| Compound | Symmetry | Method | Remark | net spin moment [Bohr magnetons per atom] |
|---|---|---|---|---|
| Ta5S2 | I4/mmm | r2SCAN+rVV10 | - | 0.00 |
| Mg4Mo2O9 | P-3c1 | r2SCAN+rVV10 | - | 0.00 |
| rhombohedral In31AsO48 | R3, rhombohedral | r2SCANh | - | 0.00 |
| cubic ScMnPt2 | Fm-3m, cubic | r2SCAN | - | 1.18 |
| MgPdTe | F-43m | r2SCAN | - | 0.00 |
| CaMnSe2 | R-3m | r2SCAN+rVV10 | - | 0.00 |
| Sr2(CN2)F2 | Cmce | r2SCAN+rVV10 | - | 0.00 |
| cubic Ni7BeSi16 | Fm-3m, cubic | r2SCAN | - | 0.00 |
| monoclinic ScInS3 | C2/m, monoclinic | r2SCAN | - | 0.00 |
| Mn4Fe3Al | Cm | r2SCAN | - | 1.80 |
| monoclinic Ra2Mg(PO4)2 | P21/c, monoclinic | r2SCAN | - | 0.00 |
| cubic CaB12 | Fm-3m, cubic | r2SCAN+rVV10 | - | 0.00 |
| double perovskite La2MnTiO6 | - | r2SCAN+U | - | 0.00 |
| monoclinic Pb4SeCl6 | Cm, monoclinic | r2SCAN+rVV10 | - | 0.00 |
| trigonal LaMg4Ir | P3221, trigonal | r2SCAN | - | 0.00 |
| hexagonal CaPd2In | P63/mmc, hexagonal | r2SCAN | - | 0.00 |
| monoclinic Cu2CdSiTe2S2 | C2, monoclinic | HSE06 | - | 0.00 |
| tetragonal SrMgAu5 | I-4m2, tetragonal | r2SCAN | - | 0.00 |
| Li6TlSn | R-3m | r2SCAN+rVV10 | - | 0.00 |
| NiAsO3 | P1 | r2SCAN | - | 0.00 |
| tetragonal Ti2MoHg | P4/mmm, tetragonal | r2SCAN | - | 0.00 |
| orthorhombic KPd4Se2 | Cmmm, orthorhombic | r2SCAN | - | 0.00 |
| β-Mg2P2O7 | C2/m, monoclinic | HSE06 | - | 0.00 |
| monoclinic LiAs | P21/c, monoclinic | r2SCAN+rVV10 | - | 0.00 |
| Ca5Zr3F22 | P21212 | r2SCAN | - | 0.00 |
| tetragonal ordered Mg0.2Cd0.8O | I-4, tetragonal | r2SCAN | - | 0.00 |
| chalcopyrite TlCuS2 | I-42d, tetragonal | r2SCAN | - | 0.00 |
| orthorhombic UFeGa | Amm2, orthorhombic | r2SCAN | - | 0.32 |
| orthorhombic Ca23Zr4VO32 | Cmmm, orthorhombic | r2SCAN0 | the magnetic order is undecided | 0.05 |
| triclinic Pd13Al2 | P-1, triclinic | PBEsol | - | 0.00 |
| tetragonal ordered Sn0.5Ge0.25Si0.25 | I-42d, tetragonal | HSEsol | - | 0.00 |
| rhombohedral Mg8ScIr7F48 | R-3, rhombohedral | r2SCAN | the magnetic order is undecided | 0.12 |